Simulation summary

## rutile MgF2 in P42/mnm, interstitial Mo
DD-RSH-CAM results
remark: this charge state isn't settled
distance from the Mo atom to its nearest neighbour, F (charge +6): 1.75 Å
distance from the Mo atom to its nearest neighbour, F (charge +5): 1.80 Å
distance from the Mo atom to its nearest neighbour, F (charge +4): 1.91 Å
distance from the Mo atom to its nearest neighbour, F (charge +3): 1.98 Å
distance from the Mo atom to its nearest neighbour, F (charge +2): 2.04 Å
distance from the Mo atom to its nearest neighbour, F (charge +1): 2.14 Å

## CaF2 in Fm-3m, interstitial Mo
HSE06 results
remark: this charge state isn't settled
distance from the Mo atom to its nearest neighbour, F (charge +5): 1.96 Å
distance from the Mo atom to its nearest neighbour, F (charge +4): 2.04 Å
distance from the Mo atom to its nearest neighbour, F (charge +3): 2.12 Å
distance from the Mo atom to its nearest neighbour, F (charge +2): 2.20 Å
distance from the Mo atom to its nearest neighbour, F (charge +1): 2.23 Å
distance from the Mo atom to its nearest neighbour, F (charge 0): 2.28 Å

## α-AlF3 in R-3c, interstitial Mo
r²SCAN results
distance from the Mo atom to its nearest neighbour, F (charge -2): 1.99 Å